DFT results

CuP₄Se₃Cl in #14, (100)-oriented surface
functional: HSE06, with the vacuum from r2SCAN+rVV10
IP_HSE06: 5.61 eV
depth of the HSE06 conduction band edge below the vacuum level at the most stable surface: 3.11 eV

NaLiAgTaS₄ in #23, (001)-oriented surface
functional: HSE06, with the vacuum from r2SCAN+rVV10
IP_HSE06: 6.82 eV
depth of the HSE06 conduction band edge below the vacuum level at the most stable surface: 4.12 eV